## HfO2(001) (monoclinic, aminated, 3.8 bridging NH2 + 3.8 bridging OH per nm²), Cl atom (bonded to B, and to Hf of the surface; accepting an H bond from N) of intact adsorbed BCl3, 0.95 nm⁻² coverage
PBEsol ΔSCF on r²SCAN+rVV10 geometries results
remark: its lab check passed, but had no case like this; the surface is metastable, as it has a lower form
Cl 2p3/2 binding energy (referenced to the vacuum level of the adsorbate-free surface, calibrated to one measured line): 203.63 eV